{"formula": "Mg2Sc2Cu3Zn", "sg": "P-4m2", "xc": "LDA", "DOS near E_F (about ±0.2 eV) [states/eV per atom]": 0.613}
{"formula": "orthorhombic HfZrP2S2", "sg": "Imm2", "case": "on the lattice of HfZrAs2S2", "xc": "v2-sregTM", "DOS near E_F (about ±0.2 eV) [states/eV per atom]": 0.169}